Calculated properties

Task: estimate the r2SCAN+rVV10 result for CuZn2InSe4 in I-4.
Answer: shear modulus 26 GPa and Young's modulus 70 GPa

Task: estimate the r2SCAN result for orthorhombic HfRhGe2 in Pbam.
Answer: shear modulus 71 GPa and Young's modulus 186 GPa

Task: estimate the r2SCAN result for Ca2Co2Br in P63/mmc.
Answer: shear modulus 26 GPa and Young's modulus 66 GPa

Q: What does r2SCAN give for Ti4N5 in C2/m?
A: The shear modulus is 155 GPa and the Young's modulus is 385 GPa.

Q: What does r2SCAN+rVV10 give for Sm2O2Se in P-3m1?
A: The shear modulus is 63 GPa and the Young's modulus is 161 GPa.

Task: estimate the r2SCAN result for tetragonal Fe3Ni4Ga in I4/mmm.
Answer: shear modulus 77 GPa and Young's modulus 204 GPa

Q: What does r2SCAN give for tetragonal Cu2MgO4 in I41/amd?
A: The shear modulus is 29 GPa and the Young's modulus is 79 GPa.

Task: estimate the r2SCAN result for monoclinic Mn2FeGaN in C2/m.
Answer: shear modulus 79 GPa and Young's modulus 196 GPa

Q: What does r2SCAN give for D022 TaNi3?
A: The shear modulus is 104 GPa and the Young's modulus is 274 GPa.

Q: What does r2SCAN give for orthorhombic TlSrCl3 in Pnma?
A: The shear modulus is 8 GPa and the Young's modulus is 21 GPa.

Q: What does r2SCAN give for tetragonal LaTiGe in P4/nmm?
A: The shear modulus is 41 GPa and the Young's modulus is 101 GPa.

Q: What does r2SCAN+U+rVV10 give for monoclinic Cu8MnV7O32 in Cm?
A: The shear modulus is 38 GPa and the Young's modulus is 101 GPa.

Q: What does r2SCAN give for monoclinic ScTa5C5 in Cm?
A: The shear modulus is 179 GPa and the Young's modulus is 437 GPa.

Task: estimate the r2SCAN result for orthorhombic Mn3Ni5 in Cmmm.
Answer: shear modulus 95 GPa and Young's modulus 241 GPa

Q: What does r2SCAN give for tetragonal Hf3TaRu4 in P4/mmm?
A: The shear modulus is 95 GPa and the Young's modulus is 250 GPa.

Q: What does r2SCAN give for monoclinic K2Mg2ZnO4 in C2/c?
A: The shear modulus is 36 GPa and the Young's modulus is 90 GPa.